Computed values

crystal & case & functional & remark & result \\
\hline
a-InGaZnO$_{4}$ cooled at a rate of 3 × 10¹² K/s & O atom (bonded to 3 In and 1 Zn; 3.84 Å from the defect) at interstitial H (charge +1; as a hydroxyl; nearest metals Ga at 2.3 Å, Ga at 2.6 Å, In at 2.8 Å, Zn at 2.9 Å and In at 3.0 Å) & DFT (r2SCAN) & such values missed their lab check; a learned potential made the glass; includes a lasting rearrangement of the glass; the sign means little, as η is near 1 & quadrupole coupling C_Q of ¹⁷O -1.82 MHz; field-gradient asymmetry η 0.94 \\
a-InZnO (In:Zn = 2:1) & O atom (bonded to 4 In; 3.95 Å from the defect) at an O vacancy holding one H (charge -1; as H on metal; the missing O was bonded to 2 In and 2 Zn; nearest metals Zn at 2.1 Å, Zn at 2.2 Å, In at 2.5 Å, In at 2.5 Å and In at 3.2 Å) & LAK on r²SCAN geometries & such values missed their lab check; a learned potential made the glass; the structure isn't a minimum in HSE06; it may ionize in a larger cell; metals trap two of the electrons, and in HSE06 such forms are almost never as stable as charge +1; includes a lasting rearrangement of the glass & quadrupole coupling C_Q of ¹⁷O 3.44 MHz \\